First-principles data

Within a mean-field microkinetic model on r2SCAN+rVV10//rev-vdW-DF2 (worse than guessing on published processes), Mo deposition on Mo(321) by thermal ALD (first pulse Mo((CH3)3CN)2(N(CH3)2)2, second pulse Al(CH3)3) (doses: 10 Pa for 2 s then 100 Pa for 10 s, with 5 s purges) (remark: this model missed its lab check; every site acts as a step edge in the model; the model has no sink for the precursor's carbon, so any that stays limits growth; saturation is unsure, as dense layers rebuild the surface; no growth of Mo, with solid C favoured; that may be false, as this functional puts deposition too far uphill) is found to have a net Mo deposition per ALD cycle at 300 °C of 0.00 atoms/nm² and a net Mo deposition per ALD cycle at 400 °C of 0.00 atoms/nm².